Simulation summary

## Hf$_{2}$SSe$_{2}$Te (P3m1), neutral antisite S on the Te sublattice, supercell size: 24 atoms
PBE+D3(BJ) results
DOS near E$_{F}$ (about ±0.4 eV): 0.394 states/eV per atom

## Li$_{4}$AlTaO$_{6}$ (Amm2)
DFT (PBEsol) results
total (electronic + ionic) dielectric constant: 11.4

## Ta3Ge4Si2 (C2), (001) surface, 20.0 Å film
SevenNet-l3i5 (machine-learned potential) results
surface formation energy: 1.55 J/m²

## AgAuCu$_{2}$In$_{8}$ (P422)
DFT (r2SCAN) results
volume: 21.0 Å³ per atom

## HfTiGe$_{2}$Si$_{2}$ (F222), (110) surface plane, t$_{film}$ = 4.3 Å
optB88-vdW results
remark: doubtful: it includes the strain energy of another functional's geometry
surface formation energy: 1.37 J/m²

## HfZrTiS6 (R3)
PET-MAD-S 1.6+D3(BJ) (machine-learned potential) results
remark: without LO-TO splitting
highest optical phonon frequency at Γ: 344 cm^-1

## thortveitite-type indium disilicate, (110) surface plane, t$_{film}$ = 10.4 Å
DFT (PBEsol) results
avg. NN distance r$_{NN}$: 1.727 Å
geometric slab thickness excluding atomic radii: 9.533 Å
smallest interatomic separation: 1.624 Å

## magnesium metasilicate, (100) film, thickness ≈ 12 Å, indices referred to the ordered cell, Se substituted for the outermost O
r2SCAN+D3(BJ) results
electron affinity (EA): 2.92 eV